| Crystal | Symmetry | Method | Result |
|---|---|---|---|
| AlNi₂Pt₂Co₄Si₃ | #42 | DFT-PBEsol | longitudinal acoustic velocity (polycrystalline average) 5.470 km s⁻¹; transverse elastic wave velocity in the polycrystal 2.561 km s⁻¹; Debye temperature derived from elastic moduli 365.2 K |
| Au₂Pt₃ | #164 | AM05 | density of electronic states g(E) within roughly 0.2 eV on either side of the Fermi level 0.980 states/eV per atom |